RPBE ΔSCF on r²SCAN+rVV10 geometries predicts that a surface Ru atom (bonded to H and 9 Ru; 1.2 Å below the adsorbate-free surface's top heavy atom) beside reacted HBr (split into Br (on Ru) and H (on Ru)) on Ru(0001) surface with a 1/4 ML p(2×2) oxygen adlayer in hcp hollow sites (at a coverage of 0.99/nm²) (remark: other products may be lower) has a core-level Ru 3d5/2 binding energy (from the Fermi level, calibrated to one measured line) of 279.48 eV and a core-level Ru 3d5/2 binding-energy shift (relative to the substrate's own line) of -0.51 eV.